Simulation summary

Na3NpPu3S8 (R-3m)
functional: r2SCAN+rVV10 shifted to the HSE06 gap
calculated onset above band gap: 0.21 eV
onset of direct absorption at 10 per μm: 2.90 eV
direct absorption at 589 nm: 0.00 per μm
efficiency of an ideal solar cell 0.5 μm thick by direct absorption: 16.0 %